DFT results

CF3C(O)CC(CF3)O(a) → CF2C(O)CC(CF3)O(a) + F(a) on the Al-terminated (001) face of θ-CuAl2 / rev-vdW-DF2 (remark: not checked against measurements) / reaction energy relative to isolated adsorbed species, without coadsorbate interactions: -1.61 eV
In2O3 in the amorphous phase, In atom (bonded to 5 O; 3.99 Å from the defect) (the lower in shift of 2 such) at an O vacancy (charge 0; the missing O was bonded to 4 In; nearest metals In at 2.0 Å, In at 2.0 Å, In at 2.4 Å, In at 2.7 Å and In at 4.0 Å) / r²SCAN (remark: not checked against measurements; a learned potential made the glass; it may ionize in a larger cell; with the core hole its sign may differ) / initial-state indium 1s core-electron binding energy minus its mean value in the film without defects: -0.10 eV / initial-state chemical shift of the In 1s XPS binding energy from the same atom's defect-free value: 0.00 eV
dissociative electron attachment to gas-phase Hf(SiCl3)Cl3 producing HfCl3⁻ and SiCl3 / B2GP-PLYP-D3(BJ)//ωB97X-D3(BJ) (remark: not checked against measurements) / thermodynamic energy threshold E_thr at 0 K: 1.55 eV
gas-phase DI channel e⁻ + MoH2Cl3 → 2e⁻ + MoHCl3⁺ + H / B2GP-PLYP-D3(BJ)//ωB97X-D3(BJ) (remark: not checked against measurements) / thermodynamic energy threshold E_thr at 0 K: 10.61 eV
InAs (F-43m) with Se replacing 1.56% of the As atoms (2.8×10²⁰ cm⁻³), neutral dopants in a periodic supercell, lattice constants fixed at the undoped r2SCAN+rVV10 values, without SOC / TASK on r2SCAN geometries (remark: the same calculation in HSE06 missed its lab check) / calculated carrier-induced bandgap shift at matched electron density (undoped host, uniform neutralising background): -0.011 eV
amorphous SiO2 with 4.1×10¹⁴ OH/cm², 2,2,6,6-tetramethyl-3,5-heptanedione (enol) adsorbed, 1.45 nm² supercell / transition-state theory on ωB97M-V//r2SCAN+rVV10 (remark: not checked against measurements; one patch of a glass that a learned potential made; the slab has a lower form) / activation energy for molecular desorption from the Arrhenius equation at 250 °C: 1.20 eV / 150 °C rate constant for desorption as the intact molecule, as log10(k/s⁻¹): 4.2 / 250 °C rate constant for desorption as the intact molecule, as log10(k/s⁻¹): 6.9 / 350 °C rate constant for desorption as the intact molecule, as log10(k/s⁻¹): 8.8 / 450 °C rate constant for desorption as the intact molecule, as log10(k/s⁻¹): 10.1
amorphous In-Ga-Zn oxide (In:Ga:Zn = 4:2:3), O atom (bonded to 3 In and 1 Ga; 3.06 Å from the defect) at interstitial H (charge -1; as a hydroxyl; nearest metals Ga at 2.4 Å, Zn at 2.5 Å, Ga at 2.8 Å, Ga at 2.9 Å and In at 3.0 Å) / HSE06 on r2SCAN geometries (remark: such values missed their lab check; a learned potential made the glass; it may ionize in a larger cell; metals trap two of the electrons, and in HSE06 such forms are almost never as stable as charge +1; includes a lasting rearrangement of the glass) / ¹⁷O quadrupole coupling C_Q (eQV_zz/h): -2.33 MHz
β-Si3N4(0001) with 6.0 OH and 6.0 NH per nm², reaction O-[C3H9Si]* + Hf(NMe2)4 → O-Hf(NMe2)3* + [C3H9Si]NMe2 (Hf(NMe2)4 = tetrakis(dimethylamido)hafnium) at a full inhibitor layer of (dimethylamino)trimethylsilane (bound by SiMe3(NMe2) + H* → SiC3H9* + C2H7N; 2.0 per nm²), less one molecule per cell,, 1.50 nm² cell / ωB97M-V//r2SCAN+rVV10 (remark: not checked against measurements; the separated products may be too high; the slab has a lower form) / E(separated products) − E(separated reactants): -0.67 eV